First-principles data

- TiNi3 intermetallic [P63/mmc]: MEAM (force field) alloy formation energy referenced to the P63/mmc phases of titanium and nickel -361.1 meV atom⁻¹
- Ti3Ni intermetallic [P63/mmc]: LDA (remark: doubtful: it includes the strain energy of another functional's geometry) alloy formation energy referenced to the P63/mmc phases of titanium and nickel -105.9 meV atom⁻¹